At the r2SCAN+rVV10 level, a neutral Vac(Sb) center in La3Au3Sb4 (space group I-43d, #220) (Sb-rich chemical potentials) (remark: ends as Au on Sb's site beside a vacancy of Au) shows a defect formation energy (no ionic relaxation) of 3.13 eV.

At the DFT-r2SCAN level, a neutral Vac(Te) center in Sc2GeTe (space group P63/mmc, #194) (Te-rich chemical potentials) shows a defect formation energy (no ionic relaxation) of 4.07 eV and a change in total magnetization of 0.0 Bohr magnetons.

According to DFT-r2SCAN, a neutral Vac(Ge) center in ZnGeAs2 (space group P-4m2, #115) (Ge-rich chemical potentials) (remark: ends as As on Ge's site beside a vacancy of As) has a defect formation energy (no ionic relaxation) of 3.40 eV.

According to DFT-r2SCAN, a neutral O vacancy in Na2Ba2UO2S4 (space group P-1) (O-rich) has a defect formation energy (no ionic relaxation) of 4.99 eV.

According to DFT-r2SCAN, a neutral Vac(B) center in dolomite-type MgSn(BO3)2 (B-rich chemical potentials) has a defect formation energy (no ionic relaxation) of 11.29 eV and a change in total magnetization of 1 Bohr magnetons.

According to r2SCAN+U, a neutral Vac(P) center in CrP2O7 (space group P21, #4) (Wyckoff position 2a at (0.39, 0.32, 0.0), P-rich limit) has a defect formation energy (no ionic relaxation) of 14.37 eV and a change in total magnetization of -1 Bohr magnetons.

At the DFT-r2SCAN level, a neutral B vacancy in LiBH4 (space group Pnma) (B-rich) shows a defect formation energy (no ionic relaxation) of 8.46 eV and a change in total magnetization of 1 Bohr magnetons.

At the DFT-r2SCAN level, a neutral Vac(Zr) center in ZrCrSi2 (space group Pbam, #55) (under Zr-rich conditions, 8i site with fractional coordinates 0.17, 0.45, 0.25) shows a defect formation energy (no ionic relaxation) of 4.03 eV and a change in total magnetization of 0.6 Bohr magnetons.

At the DFT-r2SCAN level, a neutral Vac(Sr) center in SrGeTeO6 (space group P312, #149) (Sr-rich chemical potentials) shows a defect formation energy (no ionic relaxation) of 13.26 eV and a change in total magnetization of 2 Bohr magnetons.

At the DFT-r2SCAN level, a neutral Y vacancy in Y5PdAl4 (space group P4/mmm) (site 1a at 0 0 0, Y-rich) shows a defect formation energy (no ionic relaxation) of 2.18 eV and a change in total magnetization of 0.0 Bohr magnetons.

At the DFT-r2SCAN level, a neutral Va(Sc) center in scheelite-type ScVO4 (Sc-rich chemical potentials) shows a defect formation energy (no ionic relaxation) of 15.95 eV and a change in total magnetization of 1 Bohr magnetons.

At the DFT-r2SCAN level, a neutral Vac(Al) center in Y3RuAl3Sn2 (space group P-62m, #189) (Al-rich chemical potentials) shows a defect formation energy (no ionic relaxation) of 2.41 eV and a change in total magnetization of 0.0 Bohr magnetons.

According to DFT-r2SCAN, a neutral Vac(O) center in petedunnite (CaZnSi2O6) (Wyckoff position 8f (0.14, 0.25, 0.68), in the O-rich limit) has a defect formation energy (no ionic relaxation) of 6.04 eV and a change in total magnetization of 0.0 Bohr magnetons.

According to r2SCAN+rVV10, a neutral Vac(B) center in Nd2BC (space group C2/m, #12) (B-rich chemical potentials) has a defect formation energy (no ionic relaxation) of 3.15 eV.

At the DFT-r2SCAN level, a neutral Vac(Au) center in A15 Zr3Au (Au-rich chemical potentials) shows a defect formation energy (no ionic relaxation) of 4.49 eV.

According to DFT-r2SCAN, a neutral Sc vacancy in Sc5Al2Te2 (space group Cmce) (site 16g at 0.13 0.17 0.33, Sc-rich) has a defect formation energy (no ionic relaxation) of 1.89 eV and a change in total magnetization of -2.1 Bohr magnetons.

According to DFT-r2SCAN, a neutral Vac(O) center in Ba2WO3F4 (space group Cc, #9) (Wyckoff position 4a at (0.37, 0.06, 0.79), O-rich limit) has a defect formation energy (no ionic relaxation) of 5.95 eV and a change in total magnetization of 0.0 Bohr magnetons.

At the DFT-r2SCAN level, a neutral Vac(O) center in PdIrTeO6 (space group P-31c, #163) (O-rich chemical potentials) shows a defect formation energy (no ionic relaxation) of 3.05 eV and a change in total magnetization of 0.0 Bohr magnetons.

According to r2SCAN+rVV10, a neutral Vac(F) center in Sn2(BF4)F3 (space group Pnma, #62) (lattice site 8d, (x, y, z) = (0.16, 0.5, 0.86), μ_F at the F-rich limit) has a defect formation energy (no ionic relaxation) of 5.37 eV and a change in total magnetization of 1 Bohr magnetons.

At the DFT-r2SCAN level, a neutral Vac(Cu) center in CuZn2AlSe4 (space group I-42m, #121) (Cu-rich chemical potentials) shows a defect formation energy (no ionic relaxation) of 0.72 eV.

According to DFT-r2SCAN, a neutral Vac(Rb) center in Rb2CdO2 (space group Pbcn, #60) (Rb-rich chemical potentials) has a defect formation energy (no ionic relaxation) of 3.26 eV and a change in total magnetization of 1 Bohr magnetons.

At the DFT-r2SCAN level, a neutral Vac(P) center in KZn4P3 (space group R-3m, #166) (3b site (0, 0, 0.5), under P-rich conditions) shows a defect formation energy (no ionic relaxation) of 2.74 eV.

According to r2SCAN+rVV10, a neutral Vac(P) center in Ba3SnP3 (space group P21/c, #14) (4e (0.34, 0.03, 0.08), P-rich environment) has a defect formation energy (no ionic relaxation) of 2.42 eV and a change in total magnetization of 1 Bohr magnetons.

At the DFT-r2SCAN level, a neutral Vac(P) center in β-Hf2O(PO4)2 (P-rich chemical potentials) shows a defect formation energy (no ionic relaxation) of 17.36 eV and a change in total magnetization of 1 Bohr magnetons.